DFT results

In2Al4AsSb5 in P3m1 | DFT-r2SCAN | D_calc 4.690 g/cm3 | mean NN distance 2.649 Å | lattice parameter a 4.398 Å | cell length c 21.59 Å | average In-site bond length (4 nearest neighbors) 2.778 Å
tetragonal CoRuAu₂ in I4̄m2 | DFT-r2SCAN | D_calc 15.01 g/cm3 | mean NN distance 2.762 Å | lattice parameter a 4.023 Å | cell length c 7.571 Å | average Co-site bond length (12 nearest neighbors) 2.790 Å
tetragonal CuAl₃P₂Se₂ in P4̄m2 | DFT-r2SCAN | D_calc 3.591 g/cm3 | mean NN distance 2.384 Å | lattice parameter a 3.891 Å | cell length c 11.13 Å | average Al-site bond length (4 nearest neighbors) 2.388 Å
Ag2HgSnSe3S in Cm | DFT-r2SCAN | D_calc 6.130 g/cm3 | mean NN distance 2.528 Å | lattice parameter a 8.377 Å | b-axis lattice constant 8.485 Å | cell length c 7.409 Å | angle β between the conventional lattice vectors a and c 124.2 deg